{"formula": "AgCuF6", "sg": "P312", "case": "neutral interstitial Ag (Ag_i), 24-atom cell, chemical potentials of the pure elements", "xc": "PBEsol", "formation energy [eV]": -0.67}
{"formula": "Al9CaSr4", "sg": "R-3m", "xc": "SCAN+rVV10", "density of states within about 0.4 eV of the Fermi level [states/eV per atom]": 0.416}